{"compound": "chd adsorbed on Si/Ti-terminated Ti5Si3(0001)", "system": "chd: 1,3-cyclohexadiene", "method": "r2SCAN+rVV10//rev-vdW-DF2", "remark": "the same calculation in rev-vdW-DF2 missed its lab check on binding energies; run without spin, with rev-vdW-DF2's change with spin added; the program warned about an electronic state", "harmonic ΔG_ads at 200 °C, 10 Pa [eV]": -1.26, "harmonic ΔG_ads at 300 °C, 10 Pa [eV]": -0.96, "harmonic ΔG_ads at 400 °C, 10 Pa [eV]": -0.67}
{"compound": "adsorbed AlH3 on the Al-terminated ZrAl3(110) slab in the D0₂₃ structure", "method": "r2SCAN+rVV10//rev-vdW-DF2", "remark": "the same calculation in rev-vdW-DF2 missed its lab check on binding energies", "harmonic ΔG_ads at 200 °C, 10 Pa [eV]": -1.22, "harmonic ΔG_ads at 300 °C, 10 Pa [eV]": -0.97, "harmonic ΔG_ads at 400 °C, 10 Pa [eV]": -0.73}
{"compound": "Al(acac)I2 adsorbed on Al/Cu-terminated η2-CuAl(001) (axes b < c < a)", "system": "acac: acetylacetonate", "method": "rev-vdW-DF2", "remark": "this method missed its lab check on binding energies; some starts fell apart, so it may be short-lived", "harmonic ΔG_ads at 200 °C, 10 Pa [eV]": -0.80, "harmonic ΔG_ads at 300 °C, 10 Pa [eV]": -0.47, "harmonic ΔG_ads at 400 °C, 10 Pa [eV]": -0.14}
{"compound": "Al(N(CH3)2)2(EtCp) adsorbed on Al-terminated NiAl(100)", "method": "rev-vdW-DF2", "remark": "this method missed its lab check on binding energies; an adsorbate's ring lies on the surface, and has nearly left its metal; some starts fell apart, so it may be short-lived", "harmonic ΔG_ads at 200 °C, 10 Pa [eV]": -2.46, "harmonic ΔG_ads at 300 °C, 10 Pa [eV]": -2.07, "harmonic ΔG_ads at 400 °C, 10 Pa [eV]": -1.68}
{"compound": "Cu(P(CH3)3)Cp adsorbed on Al/Cu-terminated θ-CuAl2(101)", "method": "rev-vdW-DF2", "remark": "this method missed its lab check on binding energies; a bond is so stretched that an adsorbate may be little more than its pieces; some starts fell apart, so it may be short-lived", "harmonic ΔG_ads at 200 °C, 10 Pa [eV]": -0.34, "harmonic ΔG_ads at 300 °C, 10 Pa [eV]": -0.07, "harmonic ΔG_ads at 400 °C, 10 Pa [eV]": 0.21}